Simulation summary

Compound  Space group  Functional  Result  experiment
InAl2P3  Cc  r2SCAN  calculated density 3.29 g/cm^3; energy relative to competing phases 3 meV per atom; cohesion energy 3.92 eV atom⁻¹  -
Cd₃Te₂Se  Cc, monoclinic  r²SCAN+rVV10  calculated density 5.74 g/cm^3; energy relative to competing phases 7 meV per atom; cohesion energy 2.53 eV atom⁻¹  -
CsAuSnSe3  C2/m  r²SCAN+rVV10  calculated density 5.71 g/cm^3; energy relative to competing phases 18 meV per atom; cohesion energy 3.38 eV atom⁻¹  -
La₃Sb₂S  P3̄m1, trigonal  r²SCAN+rVV10  calculated density 6.09 g/cm^3; energy relative to competing phases 31 meV per atom; cohesion energy 5.36 eV atom⁻¹; DOS(EF) 0.35 per eV per atom  -
AgBe₄Cd₃Sn₈P₁₆  I4̄, tetragonal  r2SCAN  calculated density 4.47 g/cm^3; energy relative to competing phases 54 meV per atom; cohesion energy 3.34 eV atom⁻¹; DOS(EF) 0.15 per eV per atom  -
WBe₁₆Sn₇Ge₈As₃₂  P4̄, tetragonal  r2SCAN  calculated density 5.13 g/cm^3; energy relative to competing phases 45 meV per atom; cohesion energy 3.55 eV atom⁻¹  -
half-Heusler titanium nickel tin  F4̄3m, cubic  r²SCAN+rVV10  calculated density 7.33 g/cm^3; energy relative to competing phases -139 meV per atom; cohesion energy 5.00 eV atom⁻¹  density = 7.14 g/cm³ (AgAsMg type, powder, X-ray density)
HfCuGeAs  P4/nmm, tetragonal  r2SCAN  calculated density 9.92 g/cm^3; energy relative to competing phases 15 meV per atom; cohesion energy 4.83 eV atom⁻¹; DOS(EF) 0.13 per eV per atom  -